DFT results

intermetallic MgNb2Ir3 (space group P4/mmm, no. 123); r2SCAN; resistivity times mean free path, ρλ (along c): 11.48 10⁻¹⁶ Ω m²
intermetallic TaFePtPd (space group I-4m2, no. 119), (001)-plane biaxial strain: +2%; PBEsol; net magnetic moment: 0.4 μB/atom
dhcp Cu; GFN1-xTB (tight binding); energy relative to the fcc structure: 3.84 meV/atom
intermetallic Mg4Au4Al3Ga (space group P-43m, no. 215); r2SCAN; lowest optical phonon at the zone centre (negative if imaginary): 73.61 cm⁻¹